amorphous InGaZnO4, O atom (bonded to 2 In, 1 Ga and 1 Zn; 2.78 Å from the defect) at interstitial H (charge +1; as a hydroxyl; nearest metals Ga at 2.6 Å, In at 2.6 Å, Zn at 2.6 Å, Zn at 2.9 Å and Ga at 3.2 Å)
functional: LAK on r2SCAN geometries
remark: such values missed their lab check; a learned potential made the glass; includes a lasting rearrangement of the glass
nuclear quadrupole coupling constant C_Q of ¹⁷O: -0.70 MHz